transition-state theory on r2SCAN+rVV10 run on clean ruthenium (0001) surface, reaction [C4H9S]* + AlMe3 → Me* + [C4H9S]AlMe2* (AlMe3 = trimethylaluminium) at a full inhibitor layer of butanethiol (bound by BuSH → C4H9S* + ½ H2; 5.7 per nm²), less one molecule per cell,, 1.57 nm² periodic slab, gas held at 10 Pa (remark: not checked against measurements; from a constrained structure, not a true saddle; the product can fall back, so it assumes a further step that takes 1 s; the separated products may be too high; the top may be a constrained point on the way into the layer; with estimated vibrations) finished: log10 of the site-normalized net reaction rate in s⁻¹ at 150 °C, with competing channels neglected = -2.3, log10 of the site-normalized net reaction rate in s⁻¹ at 250 °C, with competing channels neglected = -4.6, log10 of the site-normalized net reaction rate in s⁻¹ at 350 °C, with competing channels neglected = -6.1
r2SCAN-D4//ωB97X-D3(BJ) run on I atom elimination from CFClI2 upon gas-phase electron capture to leave the CFClI⁻ anion (remark: not checked against measurements) finished: thermochemical onset at 0 K = -0.60 eV
r2SCAN+rVV10 run on adsorbate-free Ir(111), C atom (bonded to 2 H and C, and to Ir of the surface) of intact adsorbed AlEt3, coverage 0.98 × 10¹⁴ cm⁻² (remark: partly dissociated, with a bond stretched by over 18%) finished: shortest C–H bond length = 1.10 Å, maximum bond distance r_max(C–H) = 1.11 Å, d(C–C) = 1.52 Å, r(C_ads–Ir_surf) = 2.19 Å, z − z(top heavy atom of the adsorbate-free surface) = 2.3 Å
DD-r2SCAN run on wurtzite AlN (P63mc), C on N's site next to O on N's site, in its lowest form at each charge (remark: its two charges lie on unlike sites or axes; not checked against measurements) finished: donor level (+1/0) above Ev = 1.70 eV, pressure coefficient of ε(+1/0) − EV = 1 meV/GPa, d[EC − ε(+1/0)]/dP = 43 meV/GPa
ωB97X-D3(BJ) run on gaseous Ti(OMe)4(OH2), name: aquatetramethoxotitanium finished: center-to-ligand d_min(Ti–O) = 1.792 Å, longest center-to-ligand Ti–O distance = 2.397 Å, O-Ti-O bond angle (min.) = 75 degrees, largest angle subtended at Ti by two O atoms = 174 degrees
ωB97M-V//ωB97X-D3(BJ) run on electron-impact dissociative attachment of SnH(NH2)3 gas forming Sn(NH2)3 and H⁻ (remark: not checked against measurements) finished: thermochemical onset at 0 K = 2.22 eV
r2SCAN+rVV10 run on t-phase Hf0.5Zr0.5O2 (P42/nmc) with 6.25% Gd (cation-site basis) and 1.56% compensating O vacancies (O-site basis), coherent with the (001) plane of the polar phase at -3% biaxial strain, in its own most stable orientation, one SQS supercell (Hf15Zr15Gd2O63) finished: effective coordination number around O = 3.4, average bond length lav of O = 2.138 Å
B2GP-PLYP-D3(BJ)//ωB97X-D3(BJ) run on gas-phase dissociation InMe(OEt) → In(OEt) + CH3 (remark: not checked against measurements) finished: D_0 = 0.53 eV
LAK ΔSCF on r2SCAN geometries run on amorphous 1:2:1 indium-gallium-zinc oxide, O atom (neighbours Ga at 1.89 Å (which has 4 O), Zn at 1.97 Å (4 O), Zn at 2.06 Å (4 O), In at 2.15 Å (5 O)), pristine, quenched model 2 (remark: not checked against measurements; a learned potential made the glass) finished: O 1s core-level binding energy shift relative to the O average in the defect-free film = 0.63 eV
RPBE at r2SCAN's lattice run on quartz (silicon dioxide) (P3221), defect pair of substitutional C on the Si site and interstitial O (C_Si–O_i), charge 0, C1 symmetry, local vibrational mode: the highest of 5, in a phonon gap (remark: its lab check passed, but had no case like this) finished: mode frequency (harmonic) = 988 1/cm
RPBE ΔSCF on r2SCAN+rVV10 geometries run on gaseous bis(tert-butylimido)bis(dimethylamido)molybdenum (Mo(NtBu)2(NMe2)2), C atom (bonded to N and 3 C; one of 2 alike), isolated-molecule calculation (remark: its lab check passed, but lacked some of these elements) finished: C 1s core ionization energy (vacuum-level reference, calibrated using one measured peak) = 290.92 eV, C 1s binding energy shift relative to C bonded to 4 H in gas-phase CH4 = 0.08 eV
r2SCAN+rVV10 on r2SCAN geometries run on Na interstitial in a-TiO2, charge state q = +1, electron chemical potential at midgap, average over the cells' most stable sites (remark: not checked against measurements; a learned potential made the glass) finished: solution energy relative to bulk Na = -3.50 eV, incorporation energy relative to an isolated Na atom = -4.64 eV
HSE06-D3(BJ)//r2SCAN+rVV10 run on F-terminated α-Al2O3(0001) (15.3 F/nm²), ligand transfer F* + AlCl3 → Cl* + AlFCl2, which hands Cl to a top Al atom (originally bonded to 3 O and 3 F), cell area 1.37 nm² (remark: not checked against measurements) finished: reactant adsorption energy before reaction (negative means binding) = -0.52 eV, ΔE_rxn (separated reactants → separated products, lowest-energy surface configuration found) = 0.79 eV
RPBE//r2SCAN+rVV10 run on 2×1-reconstructed clean Si(001), reaction SiH2Cl2(g) → SiHCl2* + H* (dissociative adsorption) at the two atoms of one dimer (bare Ge and bare Ge), surface supercell of 2.36 nm² (remark: not checked against measurements) finished: reactant adsorption energy (negative if bound) = 0.08 eV, overall reaction energy, from the separated reactants to the product = -0.90 eV
one-shot HSE06 on r2SCAN+rVV10 orbitals and geometries run on a free-standing (101) film of 8 cation layers cut from polar orthorhombic (Pca21) ZrO2, polar axis c, in-plane lattice relaxed, with areas as cut, bare, faces named by its polarization as cut (remark: not checked against measurements) finished: energy of the parent bulk crystal relative to the bulk monoclinic (P21/c) phase = 62.4 meV per cation
PBE0-D3(BJ) run on gas-phase reaction Ru(EtCp)Me(CO)2 + H2 → RuHMe(CO)2 + EtCpH (remark: not checked against measurements) finished: reaction enthalpy ΔHr at T = 298 K = 218.8 kJ/mol, entropy of reaction, ΔS_rxn (T = 298 K, P = 1 bar) = 95 J/(mol K)